Compound & System & Method & Remark & Change in electron barrier height on polarisation reversal (pointing away from the electrode minus towards it) [eV] \\
\hline
a shorted capacitor of wurtzite Al0.67Sc0.33N (0001) between W(110) electrodes & 8 cation planes thick, ordered alloy with zigzag chains of the rarer cation, bcc W strained to fit the film, abrupt single-domain model, with 1/3 N added for each outermost cation at its top interface, at the top electrode & PBEsol with a finer k-mesh on r2SCAN+rVV10 geometries & the same calculation in r2SCAN+rVV10 missed its lab check; includes any change in the interface's bonding & -0.36 \\